First-principles data

DD-r2SCAN gives an As-on-Hf substitution in monoclinic hafnium oxide (spin-polarized, total moment 1 μB at charge state -4 and 0 μB at charge state -5) (remark: it has rearranged away from the named sites; one charge is never the lowest (negative U); such values missed their lab check) a photon energy of vertical emission on electron capture at charge -4, if radiative of 0.58 eV and a vertical excitation energy from the defect level to the CBM, initial charge state -5 of 2.37 eV. PBE0-D3(BJ)//ωB97X-D3(BJ) predicts that the gas-phase protolysis Pt(MeCp)(CH3)3 + HI → Pt(MeCp)(CH3)2I + CH4 (remark: the same calculation in ωB97M-V missed its lab check on transition metals' reaction enthalpies) has an enthalpy change of the reaction at 298 K of -122.0 kJ mol⁻¹. HSE06 gives interstitial H near the interface of Si2N2O on Si(001) (4.3 Å into the amorphous Si2N2O from interface 2, bonded to 1 N at charge +1, bonded to 2 Si at charge -1) (remark: one site in one model) a M<sub>tot</sub> (spin) for charge state +1 of 0.00 Bohr magnetons, a shortest interatomic distance from the H atom to a bonded neighbour, N, charge state +1 of 1.029 Å and an intrinsic atomic orbital charge, H atom, q = +1 of 0.32 e. r2SCAN on r2SCAN+rVV10 geometries gives reacted SO2 (inserted into a surface Si-O bond) on amorphous SiO2 with 4.1 OH per nm² (coverage 0.69 per nm²) (remark: one small patch, and a learned potential made the glass; the surface is metastable, as it has a lower form; other products may be lower) a vacuum level (VL) shift due to the adsorbate, referenced to the adsorbate-free surface of -0.13 eV. r2SCAN + T-matrix and Boltzmann transport gives a Pb-on-Al substitution in wurtzite aluminum nitride in P6<sub>3</sub>mc (charge state -1, free-carrier scattering neglected, defect concentration 1 × 10²⁰ cm⁻³, directionally averaged) (remark: this method missed its lab check on dopants that give free carriers; the defect's scattering is probably a little low) a lattice thermal conductivity at 300 K with defect scattering from force-constant changes only of 141 W/(m K). rev-vdW-DF2 gives B<sub>2</sub>H<sub>6</sub> on a (2×2)-O overlayer at hcp hollows on Ru(0001), θ_O = 1/4 ML (adsorbed as the whole molecule, 0.99 per square nanometre) (remark: not checked against measurements; at best metastable, as a reacted form is lower in r2SCAN+rVV10) an adsorption energy, defined as E(adsorbate/surface) − E(surface) − E(free adsorbate) of -0.74 eV. rev-vdW-DF2 gives gaseous Mg(tmeda)(hfac)2 (from the crystal with space group C2/c, 2 formula units per primitive cell) a magnitude of the molecular dipole of 7.14 D, an average magnesium–oxygen bond length of 2.049 Å and an average magnesium–nitrogen bond length of 2.256 Å. LAK on r2SCAN geometries gives an O atom (bonded to 3 In and 1 Zn; 3.57 Å from the defect) at an O vacancy (charge 0; the missing O was bonded to 3 In; nearest metals In at 1.7 Å, In at 1.8 Å, In at 2.8 Å, In at 3.3 Å and In at 3.7 Å) in amorphous InZnO_x (In/Zn = 2/1) (remark: such values missed their lab check; a learned potential made the glass) a ¹⁷O quadrupole coupling C_Q (eQV_zz/h) of 2.38 MHz. rev-vdW-DF2 predicts that SiH2OC(CH3)(CHC(CH3)(O)) adsorbed on Ru/Si-terminated CsCl-type RuSi(110) (remark: this method missed its lab check) has a formation energy (gas-phase reference states: CH<sub>4</sub>, H<sub>2</sub>O, SiH<sub>4</sub>, H<sub>2</sub>) of 3.04 eV. HSE06 on r2SCAN geometries gives an O atom (bonded to 1 In, 1 Ga and 2 Zn; to 1 In, 1 Ga and 1 Zn without the defect; 2.51 Å from the defect) at an O vacancy holding one H (charge -1; as H on metal; the missing O was bonded to 3 In and 1 Zn; nearest metals In at 2.1 Å, Zn at 2.3 Å, In at 2.5 Å, In at 2.8 Å and Ga at 3.0 Å) in amorphous InGaZnO<sub>4</sub> (a-InGaZnO<sub>4</sub>) (remark: such values missed their lab check; a learned potential made the glass; it may ionize in a larger cell; metals trap two of the electrons, and in HSE06 such forms are almost never as stable as charge +1; includes a lasting rearrangement of the glass) a ¹⁷O quadrupole coupling C_Q (eQV_zz/h) of 3.11 MHz. rev-vdW-DF2 predicts that the splitting of the adsorbed amidinate complex Al(CH<sub>3</sub>CH(CH<sub>2</sub>)CH<sub>3</sub>)(Me-amd) into Al(Me-amd) and CH<sub>3</sub>CH(CH<sub>2</sub>)CH<sub>3</sub> adsorbates on CoAl(110) terminated by aluminum and cobalt (Me-amd: N,N'-dimethylacetamidinate) has a d<sub>TS</sub>(Al-C), breaking bond of 3.31 Å, a magnitude of the imaginary frequency at the transition state in the rigid-slab approximation of 49 cm⁻¹, a net Bader charge on the adsorbate in the activated complex of 0.49 e and a zero-point vibrational energy correction to the forward reaction barrier of -0.08 eV. B3LYP-D4/C-PCM with 12 explicit outer waters gives aqueous [Cu(C3H3O4)(H2O)2] (T-shaped, singlet, ligand bound by 1 carboxyl O, protonated at carboxyl O; ligand, in any protonation state: malonate) a mean length of the Cu–O bonds to the ligand's carboxyl donors of 1.982 Å, a mean Cu–O(H2O) bond length of 2.089 Å, a number of hydrogen bonds donated to outer-sphere water molecules of 3 and a number of H-bonds accepted from outer-shell waters of 5.